## single copper adatom at an A-type step, with its square microfacet, on Ag(111)
transition-state theory on PBEsol with r2SCAN+rVV10's prefactor results
remark: the same calculation in r2SCAN+rVV10 missed its lab check on barriers; only a scale, as the barrier is under 3 kT
hop frequency per pathway on the terrace at 100 °C: 1.2e+11 s⁻¹
hop frequency per pathway on the terrace at 250 °C: 2.7e+11 s⁻¹
hop frequency per pathway on the terrace at 400 °C: 4.3e+11 s⁻¹

## single indium adatom at an A-type step, with its square microfacet, on Pd(111)
transition-state theory on PBEsol results
remark: the same calculation in r2SCAN+rVV10 missed its lab check on barriers
hop frequency per pathway on the terrace at 25 °C: 3.6e+10 s⁻¹